DFT results

TaVNi(010) slab (space group Cmcm, no. 63); r2SCAN (remark: on (010), next to Ta and V); DFT-r2SCAN reaction barrier for CH4 dissociation starting from the free molecule and clean surface: 0.32 eV; energy barrier for CH4 dissociation from the molecularly adsorbed state (r²SCAN): 0.51 eV; transition-state energy E_TS for dissociative adsorption of CH4 (r²SCAN): 0.32 eV; adsorption energy ΔE_ads of CH4 dissociated into neighboring fragments, calculated with r2SCAN: -1.26 eV
Na26Li2Mg24RhBi25(010) slab (space group P2, no. 3); r2SCAN (remark: on the second side of (010), next to Rh); DFT-r2SCAN reaction barrier for CH4 dissociation starting from the free molecule and clean surface: 0.29 eV; energy barrier for CH4 dissociation from the molecularly adsorbed state (r²SCAN): 0.39 eV; transition-state energy E_TS for dissociative adsorption of CH4 (r²SCAN): 0.29 eV; adsorption energy ΔE_ads of CH4 dissociated into neighboring fragments, calculated with r2SCAN: -0.99 eV